Computed values

We ran RPBE on silver at the Σ5 (310)[001] symmetric tilt grain boundary in fcc copper (1 solute atom per 0.81 nm²) (remark: the same calculation in r2SCAN missed its lab check) and found that its min E_seg vs. substitutional solute in bulk Cu (E_seg < 0: segregation favored) is -0.66 eV.